Calculated properties

Compound, Symmetry, Method, Result, expt.
magnesium phosphide, Ia-3, r2SCAN+rVV10, formation energy -0.81 eV/atom, formation enthalpy -464 kJ/mol (298 K)
ordered Ga₀.₅Al₀.₅Sb, P-4m2, r2SCAN+rVV10, density 4.90 g/cm³; energy above competing phases 4 meV/atom; cohesive energy 3.31 eV/atom, -